First-principles data

[r2SCAN+D3(BJ)-ATM] BaCu2GaSe4 in I-42m, neutral Ga-on-Se antisite, 32-atom cell: electronic density of states near the Fermi level (within about 0.4 eV) = 0.279 states/eV per atom